{"compound": "a Si dangling bond (backed by two C and one N) near the interface of nitrided SiO2 on 4H-SiC(11-20)", "system": "0.6 Å into the 4H-SiC from interface 1, total charge 0, reaction: Si-H + H2O → Si-OH + H2", "method": "RPBE", "remark": "one path at one site in one model; not checked against measurements", "ΔE‡ (forward) [eV]": 0.92, "energy of the transition state relative to the final state [eV]": 1.38, "ΔE = E_final − E_initial [eV]": -0.46}
{"compound": "CH3N(CH3)CH2CHN(CH)CH3* → CH3N(CH3)CH2CHN(C)CH3* + H* on Al/Co-terminated CoAl(110)", "method": "optB88-vdW//rev-vdW-DF2", "remark": "not checked against measurements", "ΔE of reaction with adsorbates at infinite separation [eV]": -0.38}
{"compound": "bare Co(0001) slab", "system": "surface Co atom (bonded to 9 Co, and to N and F of the adsorbate; 0.3 Å above the adsorbate-free surface's top heavy atom) beside reacted NF3 (split into N (on Co) and 3 × F (on Co)), coverage 1.19 per nm²", "method": "r2SCAN ΔSCF on r2SCAN+rVV10 geometries", "remark": "its lab check passed, but had no case like this; its calibration, in a metal, may not carry over; other products may be lower; about the mean of a spin-split line", "binding energy Eb of the cobalt 2p3/2 level with respect to the Fermi energy after calibration to one experimental line [eV]": 778.38}
{"compound": "a-In–Ga–Zn–O with cation ratio In:Ga:Zn = 5:1:6", "system": "O atom (bonded to 1 In and 3 Zn; 3.57 Å from the defect) at an O vacancy holding two H (charge +2; as one H on metal and a hydroxyl; the missing O was bonded to 2 In and 1 Ga; nearest metals Ga at 1.7 Å, In at 2.1 Å, Zn at 3.2 Å, In at 3.3 Å and Zn at 3.4 Å)", "method": "LAK on r2SCAN geometries", "remark": "such values missed their lab check; a learned potential made the glass", "C_Q (e²qQ/h) of ¹⁷O [MHz]": 1.79}
{"compound": "SiO2(101) (α-cristobalite) with 4.9 F nm⁻²", "system": "ligand transfer F* + Hacac → acac* + HF, which hands acac to a top Si atom (originally bonded to 3 O and 1 F), 1.63 nm² cell", "method": "HSE06-D3(BJ)//r2SCAN+rVV10", "remark": "not checked against measurements; the product has a lower form", "energy change of reaction, separated reactants to products after desorption [eV]": 0.75, "reaction energy of the product desorption step [eV]": 0.44}
{"compound": "bare Ru(0001)", "system": "reaction Ru(tmm)(CO)3 → Ru(tmm)(CO)2* + CO* (Ru(tmm)(CO)3 = tricarbonyl(trimethylenemethane)ruthenium) at a full inhibitor layer of HCOOH (bound by HCOOH → CHO2* + ½ H2; 7.6 per nm²), less one molecule per cell,, 1.57 nm² cell", "method": "optB88-vdW//r2SCAN+rVV10", "remark": "not checked against measurements; the inhibitors move aside, over an unknown barrier; the top may be a constrained point on the way into the layer", "ΔE‡ relative to the separated reactants [eV]": -0.13, "inhibitor-induced shift in transition-state energy (inhibited minus uninhibited surface, each at its best site) [eV]": 3.02}
{"compound": "ZnO (space group P6_3mc) doped with 5.9×10²⁰ cm⁻³ of Si replacing 1.39% of the Zn atoms", "system": "periodic array of neutral dopants, at the undoped r2SCAN lattice, no spin-orbit coupling", "method": "LAK on r2SCAN geometries", "remark": "the same calculation in HSE06 missed its lab check", "calculated bandgap shift upon doping, measured between the host-like band edges [eV]": -0.048}
{"compound": "CO(a) → C(a) + O(a) step on a NiSi2(111) slab with Si termination", "method": "r2SCAN+rVV10//rev-vdW-DF2", "remark": "the same calculation in rev-vdW-DF2 missed its lab check", "activation energy from the adsorbed reactant [eV]": 1.75, "apparent activation barrier, referenced to the gas-phase reactant [eV]": 1.44}